Computed values

Sc2ZrS3 (P63/mmc) | r2SCAN+SOC | average DOS within approximately ±0.4 eV of the Fermi level 0.441 states/eV per atom